Zr3Pd2CuGa3 (P-62m)
functional: DFT-r2SCAN
calculated density: 8.21 g/cm3
cohesive energy: 4.85 eV/atom
density of states at the Fermi level: 0.538 per eV per atom

trigonal Co₂TiTa₂Te₄ (P3̄m1, #164)
functional: r2SCAN+rVV10
calculated density: 7.95 g/cm3
E_compound − E_competing phases: 42 meV per atom
cohesive energy: 5.07 eV/atom
density of states at the Fermi level: 0.23 per eV per atom

monoclinic MnGaCrO₅ (Cc, #9)
functional: r2SCAN+U
calculated density: 5.42 g/cm3

monoclinic Li₄Mo₅O₁₀ (C2/m, #12)
functional: r2SCAN+U
calculated density: 5.41 g/cm3
E_compound − E_competing phases: 50 meV per atom